First-principles data

crystal; case; method; remark; proportion of the CBM wavefunction residing on N [%]; conduction-band-edge spin splitting ΔEc (minority − majority) [eV]
N-substituted Si3Ge (P-4m2, 6.25% of Ge atoms replaced, dopant density 7.5×10²⁰ cm⁻³); ordered alloy, periodic array of neutral dopants, at the undoped r2SCAN lattice, site symmetry m, no spin-orbit coupling; TASK on r2SCAN geometries; "not checked against measurements; another form is close in energy, and other methods may prefer it"; 2.4; -0.184